Simulation summary

Compound  Method  Result
R-3c AlF3(01-12) on P42/nmc HfO2(100)  r²SCAN+rVV10 with HSE06 band edges  valence-band offset (AlF3 minus HfO2) -7.02 eV; conduction-band offset (AlF3 minus HfO2) -2.58 eV
monoclinic Ga2O3(100)/chalcopyrite AgAlTe2(103)  r²SCAN+rVV10 with HSE06 band edges  valence-band offset (Ga2O3 minus AgAlTe2) -2.92 eV; conduction-band offset (Ga2O3 minus AgAlTe2) -0.715 eV
cubic Ca3BiN(100)/polar orthorhombic ZrO2(100)  r²SCAN+rVV10 with HSE06 band edges  valence-band offset (Ca3BiN minus ZrO2) 4.76 eV; conduction-band offset (Ca3BiN minus ZrO2) -0.0332 eV
P-3m1 MgO2H2(0001) on P63mc BeO(0001)A  r²SCAN+rVV10 with HSE06 band edges  valence-band offset (MgO2H2 minus BeO) 0.395 eV; conduction-band offset (MgO2H2 minus BeO) -2.66 eV
B1 MgO(100)/orthorhombic BaMgF4(010), coincidence cell 2  r²SCAN+rVV10 with HSE06 band edges  valence-band offset (MgO minus BaMgF4) 3.93 eV; conduction-band offset (MgO minus BaMgF4) 1.16 eV
TiO2(101) [P42/mnm]/orthorhombic SrSi6N8(010), coincidence cell 3  r²SCAN+rVV10 with HSE06 band edges  valence-band offset (TiO2 minus SrSi6N8) -1.18 eV; conduction-band offset (TiO2 minus SrSi6N8) -2.25 eV
trigonal PtS2(0001)/InSe(0001) [P63/mmc]  r²SCAN+rVV10 with HSE06 band edges  valence-band offset (PtS2 minus InSe) -0.187 eV; conduction-band offset (PtS2 minus InSe) -0.109 eV
Fm-3m NaCl(100) on P21/c HfO2(111)  r²SCAN+rVV10 with HSE06 band edges  valence-band offset (NaCl minus HfO2) -0.613 eV; conduction-band offset (NaCl minus HfO2) 0.407 eV
TiO2(112) [I41/amd]/rhombohedral CdCN2(11-20), coincidence cell 3  r²SCAN+rVV10 with HSE06 band edges  valence-band offset (TiO2 minus CdCN2) -1.65 eV; conduction-band offset (TiO2 minus CdCN2) -1.65 eV
cubic SrO(100)/rhombohedral Cs2O(0001)  r²SCAN+rVV10 with HSE06 band edges  valence-band offset (SrO minus Cs2O) -2.49 eV; conduction-band offset (SrO minus Cs2O) 0.0202 eV
R-3 La4Ti3O12(10-14) on Amm2 BaTiO3(100)  r²SCAN+rVV10 with HSE06 band edges  valence-band offset (La4Ti3O12 minus BaTiO3) 0.0391 eV; conduction-band offset (La4Ti3O12 minus BaTiO3) 1.02 eV
P-3m1 CaI2(0001) on Pnma GeSe(100)  r²SCAN+rVV10 with HSE06 band edges  valence-band offset (CaI2 minus GeSe) -1.96 eV; conduction-band offset (CaI2 minus GeSe) 0.985 eV